1. C10H4Br2N4S4 in P21/c: r2SCAN+rVV10 electron band mass 1.90 m_0
2. tetragonal ScZn<sub>2</sub>Sn in #123: r²SCAN closest Sc–Sn contact distance 2.94 Å, shortest Zn–Zn bond length 2.94 Å
3. K3Na3VBr8 in R-3m: r2SCAN+U+rVV10 effective mass of electrons in the (001) plane 1.7 m_0, electron mass parallel to the c-axis 1.9 m_0
4. Co8Rh2Pt in C2/m: r²SCAN DOS at the Fermi level 0.77 per eV per atom